DFT results

| compound | space group | theory | theoretical lowest direct bandgap [eV] |
|---|---|---|---|
| barium calcium zinc arsenide BaCaZnAs₂ | Cmc2₁ | HSEsol | 1.172 |